Calculated properties

PBEsol run on As2 Ba1 Hg1 Sr1 in #156, +4.5% [1-100] uniaxial strain (remark: doubtful) finished: density of states within about 0.2 eV of the Fermi energy = 0.131 states/eV per atom